Calculated properties

Ga₃SbN₂ [Cmc2₁]
functional: DFT (r2SCAN)
average distance between Sb and its 4 nearest neighbours: 2.601 Å

AlGaIn₂Sb₃P [P1]
functional: DFT (r2SCAN)
average distance between Sb and its 4 nearest neighbours: 2.741 Å